Computed values

Calculations on VFeIrPt in Pmmm with PBEsol (remark: doubtful) yield a Poisson's ratio (Hill average) of 0.238, a longitudinal speed of sound in a polycrystal of 5.450 km/s, a transverse speed of sound in a polycrystal of 3.197 km/s and an elastic Debye temperature of 446.3 K.